Simulation summary

crystal; case; theory; remark; out-of-plane electric field in the film (negative if it opposes the polarization) [MV/cm]
a shorted capacitor of wurtzite AlN (0001) between Ta(110) electrodes; 8 cation planes thick, bcc Ta strained to fit the film, abrupt single-domain model; RPBE on r2SCAN+rVV10 geometries; not checked against measurements; 3.3